r2SCAN run on Fr2Mn2Br5Cl in #38 (remark: not the ground state; doubtful) finished: hole mass (harmonic mean over directions) = 1.591 m_e